Crystal  Space group  System  Theory  Remark  Work function [eV]
Sc2FeAl4Ge2  I4/mmm  (100) surface, 4.0 Å film  DFT-r2SCAN  -  4.1
Ta2RuAl3(10-10) surface  P63/mmc, no. 194  4.4 Å film  optB88-vdW  -  3.8
NbCr2Se6  -  neutral vacant Se site (next to 1 Cr and 2 Nb) in a sheet, 27-atom cell  DFT-r2SCAN  doubtful  5.3
NiAs-type CoSb(11-20) surface  P63/mmc, no. 194  3.8 Å film  HISS  doubtful  4.4
NiAu2Zn  -  (110) film, about 8 Å thick  TM  -  4.9
TiNbAl6  C2/m  (010) surface, 9.5 Å film  DFT-r2SCAN  -  4.4
Y2Au2Pb  -  (100) film, about 8 Å thick  DFT-HSE06  doubtful: this k-mesh is coarse for a metal  3.5
Hf2PSe  R3m  (11-20) surface, 3.6 Å film  r2SCAN+rVV10  -  4.2
MgLaAu2Zn2(10-10) surface  P-3m1, no. 164  3.9 Å film  DFT-r2SCAN  -  4.1
Ta4Rh5In(110) surface  P4/mmm, no. 123  6.1 Å film  DFT-HSE06  -  4.4
Hf2AlC MAX phase  P63/mmc  (11-20) surface, 8.1 Å film  DFT-r2SCAN  -  3.2
La2Zn3Al6(10-10) surface  P-62m, no. 189  20.1 Å film  r2SCAN+SOC  -  3.7
La2AlSi(010) surface  Pmc21, no. 26  6.1 Å film  DFT-PBEsol  -  3.3
Ag3In(001) surface  Pmmn, no. 59  5.1 Å film  DFT-r2SCAN  -  4.3
HfNb3C2N2(010) surface  Cm, no. 8  4.6 Å film  DFT-PBEsol  -  3.9
TaW2S3Se3  Cm, no. 8  two-dimensional crystal, 1 layer  mBEEF  doubtful  5.5
LaZrCu(001) surface  Cmcm, no. 63  9.9 Å film  DFT-HSE06  -  3.4
Sc2SbS(11-20) surface  R3m, no. 160  5.6 Å film  DFT-r2SCAN  -  3.8
Bi2Sb2Te3(11-20) surface  R-3m, no. 166  6.6 Å film  HISS  -  4.8
Zr4TaN4(001) surface  I4/m, no. 87  9.2 Å film  DFT-r2SCAN  -  3.0
YSc4(110) surface  I4/mmm, no. 139  9.3 Å film  HISS  -  2.7
CaY3Zr2N6  C2/m  (100) surface, 7.1 Å film  DFT-HSE06  -  2.1
InBiS2(100) surface  P21/m, no. 11  12.5 Å film  DFT-HSE06  -  4.6
Ta2MoMn  P4/mmm  (110) surface, 6.6 Å film  DFT-HSE06  -  4.7